beta-silicon nitride, Ge on the Si site next to the H interstitial, charge 0, spin 1/2, about Cs symmetry, nucleus: N with 2 Si at 1.72 to 1.73 Å and 1 Ge at 1.88 Å, 1.88 Å from the atom with the most spin, mean of 2 alike by r2SCAN on HSE06 geometries (remark: this charge is never the stable one; in a test radical the isotropic part was over 25% off the all-electron value) => a_iso(¹⁴N) 12.4 MHz, b(¹⁴N) in A∥ = a + 2b 4.43 MHz
BP (boron phosphide) (space group F-43m, #216), Mg replacing B at the coherent twin interface with (111) twin plane, ortho-twin, in the -1 charge state by r2SCAN (VASP) (remark: not checked against measurements; uncertain by about 0.005 eV from the potential step across the fault) => dopant segregation energy at the site closest to the fault plane, taken from the side of the polar fault with the lower dopant energy, negative values meaning segregation is favored -0.092 eV, minimum segregation energy over sites near the planar fault, for the side of the polar fault on which the defect has the lower energy, negative if bound to the fault -0.202 eV
α-quartz SiO2 (space group P3221), interstitial Fe, net spin 3 μB at charge -1 and 2 μB at charge -2, in a metastable form at charge -1 by HSE06 (remark: such values missed their lab check) => luminescence band width at 0 K for capture of a hole by the defect with charge -2 0.54 eV
gas-phase dissociation AsH2(iPr) → AsH2 + iPr by ωB97M-V//ωB97X-D3(BJ) (remark: not checked against measurements) => BDE(0 K) 2.43 eV
F_O in amorphous In-Ga-Zn-O (In:Ga:Zn = 5:1:3), oxygen position formerly bound to zinc (1.99 Å) and indium (2.05, 2.09 Å), electron chemical potential at the CBM, atomic references ½F2 and ½O2 by HISS (remark: a learned potential made the glass; not checked against measurements; one site in one model) => E_f (q = +1) -1.27 eV
amorphous indium zinc oxide with an atomic In:Zn ratio of 5:1, O atom (bonded to 2 In and 1 Zn; to 3 In and 1 Zn without the defect; 2.82 Å from the defect) at interstitial H (charge -1; as H on metal; nearest metals Zn at 1.6 Å, In at 1.9 Å, In at 2.9 Å, Zn at 3.1 Å and In at 3.5 Å) by r2SCAN (remark: such values missed their lab check; a learned potential made the glass; usually not the lowest form at this charge) => nuclear quadrupole coupling constant C_Q of ¹⁷O 3.74 MHz, EFG asymmetry parameter η 0.68
Mo-substituted β-Ga2O3 (C2/m, Mo on Ga sites, Mo/(Mo+Ga) = 4.17 at.%, 1.6×10²¹ cm⁻³), neutral dopant in a periodic supercell, site coordinated by 6 O, undoped r2SCAN lattice parameters, without SOC by r2SCAN (remark: not checked against measurements) => calculated mean energy of the lowest majority-spin Mo d level in the gap (above the valence band edge) 2.33 eV, calculated bottom of the lowest majority-spin Mo d level in the gap (above the valence band edge) 2.29 eV, calculated top of the lowest majority-spin Mo d level in the gap (above the valence band edge) 2.36 eV, filling of the lowest majority-spin Mo d level in the gap 100 %, share on Mo of the lowest majority-spin Mo d level in the gap 82 %
RuCp2 adsorbed on fluorinated monoclinic HfO2(-111), with 18.3 F per nm², 0.76 intact molecules per nm² by r2SCAN+rVV10 (remark: the surface is metastable, as it has a lower form) => E_def(surface) 0.05 eV, ΔE_def of the adsorbate 0.01 eV, adsorbate-slab interaction energy, excluding deformation energies -0.69 eV, E_c^nl contribution to E_ads -0.42 eV
[MnF5(H2O)]²⁻ anion in water, quintet complex with an octahedral structure by ωB97M-V/SMD//B3LYP-D4 with 12 explicit outer waters => combined IAO charge of all outer-sphere H2O molecules -0.41 e
a-Al2O3 (7.2 OH/nm²), reaction Mo(CO)6 → Mo(CO)5* + CO at a full inhibitor layer of pivalic acid (bound by tBuCOOH + OH* → C5H9O2* + H2O; 3.6 per nm²), less one molecule per cell,, A = 1.11 nm², P = 10 Pa by transition-state theory on HSE06-D3(BJ)//r2SCAN+rVV10 (remark: not checked against measurements; one patch of a glass that a learned potential made; the slab has a lower form; with estimated vibrations) => log10 of net reaction events per site per second at 150 °C, disregarding competing reactions -20.5, log10 of net reaction events per site per second at 250 °C, disregarding competing reactions -16.6, log10 of net reaction events per site per second at 350 °C, disregarding competing reactions -14.0
Co (cobalt) (space group P6_3/mmc, #194), decohesion at a (0001) layer of interstitial carbon atoms, 1 C per 4 primitive in-plane unit cells (planar density 4.78 × 10¹⁴ cm⁻²), electrically neutral cell, fracture plane between layers initially 1.98 Å apart by PBEsol => decohesion stress at 0.25 Å opening without atomic relaxation 33.4 GPa, decohesion stress at 0.45 Å opening without atomic relaxation 42.0 GPa, decohesion stress at 0.53 Å opening without atomic relaxation 42.6 GPa, decohesion stress at 0.65 Å opening without atomic relaxation 41.6 GPa, decohesion stress at 0.9 Å opening without atomic relaxation 35.1 GPa, decohesion stress at 1.4 Å opening without atomic relaxation 18.8 GPa
fcc Cu(111)/rocksalt TaN(001)/fcc Cu(111) heterostructure with a TaN thickness of 4 atomic planes, layers given from bottom to top, coincidence supercell of 5:3:5 surface cells, strain ≤ 2.8%, close-packed directions rotated by 14° then 14° from one crystal to the next, both leads in the same orientation by r2SCAN (remark: an idealized interface) => interlayer spacing between the lower Cu and the TaN 2.55 Å, shortest Cu–N interatomic distance at the lower Cu/TaN interface 3.00 Å, shortest Cu–Ta interatomic distance at the lower Cu/TaN interface 2.58 Å
amorphous In-Zn oxide (In:Zn = 1:3), O atom (bonded to 1 In and 3 Zn; 3.59 Å from the defect) at an O vacancy (charge 0; the missing O was bonded to 1 In and 3 Zn; nearest metals In at 1.7 Å, Zn at 1.8 Å, Zn at 1.9 Å, Zn at 2.3 Å and Zn at 3.4 Å) by r2SCAN (remark: such values missed their lab check; a learned potential made the glass) => nuclear quadrupole coupling constant C_Q of ¹⁷O 4.62 MHz, EFG asymmetry parameter η 0.04
polar Pca2₁ phase of ZrO2 with 6.25 cat.% Cd and compensating vacancies on 3.12% of O sites, stress-free cell, one SQS of composition Zr30Cd2O62, uniform +P to -P reversal, polar ↔ spacer layers by LDA (remark: not checked against measurements) => polarization reversal barrier 49.2 meV per formula unit, end-point energy difference of the switching path (final minus initial) at fixed dopant arrangement 42.4 meV per formula unit, switched charge density along c divided by two (P_s) 50.4 μC cm⁻²
clean Si(001)-2×1, with its top two layers of Ge, reaction SiH4(g) → SiH3* + H* (dissociative adsorption) at the two atoms of one dimer (bare Ge and bare Ge), 2.36 nm² cell by RPBE//r2SCAN+rVV10 (remark: r2SCAN+rVV10 missed its lab check on barriers) => barrier height referenced to the adsorbed state 0.77 eV, apparent activation energy (TS relative to the separated reactants) 0.86 eV, energy barrier of the reverse step 1.66 eV, maximum uphill energy along the reaction pathway, from any state to any later one 0.86 eV
hydrogen-passivated (2×1) reconstruction of the silicon (001) surface, outside the reaction site, reaction SiHCl* → Si* + HCl(g) (elimination from an adsorbed fragment; the group's Cl leaves with one of its own H atoms) bridging the two atoms of one dimer (Si and Si), surface cell area 2.36 nm² by transition-state theory on r2SCAN+rVV10 (remark: not checked against measurements) => log10(k/s⁻¹) at 400 °C -5.2, log10(k/s⁻¹) at 600 °C -0.8, log10(k/s⁻¹) at 800 °C 2.0, log10(k/s⁻¹) at 1000 °C 3.9